Ge(111), each top Ge atom capped by one H, after adsorption of 3.2 HCl nm⁻², 1.25 nm^2 surface supercell; HSE06//r²SCAN+rVV10 (remark: a rebuilt layer, which a real surface needn't reach; r2SCAN+rVV10 missed its lab check on level shifts); vacuum-level shift ΔE_vac from the unmodified surface, with the slab-interior potential as reference: 0.56 eV
fluorinated rutile GeO2(110) surface (5.6 terminal and 5.6 bridging F per nm²) after adsorption of 0.9 HF per nm², 1.07 nm^2 surface supercell; HSE06//r²SCAN+rVV10 (remark: sensitive to the slab's thickness); vacuum-level shift ΔE_vac from the unmodified surface, with the slab-interior potential as reference: 0.22 eV
partially Cl-exchanged GaN(10-10) (6.1 OH per nm² replaced by Cl), originally with one OH on each top Ga and one H on each top N, 0.99 nm^2 surface supercell; rev-vdW-DF2//r²SCAN+rVV10; vacuum-level shift ΔE_vac from the unmodified surface, with the slab-interior potential as reference: 1.18 eV